DFT results

tungsten at the Σ3 (112)[1-10] symmetric tilt grain boundary in fcc copper, area per solute atom of 0.63 nm² | r²SCAN (remark: not checked against measurements) | free-surface segregation energy from a substitutional site in bulk Cu (negative if bound) (solute at its most stable site on either fracture surface): -0.08 eV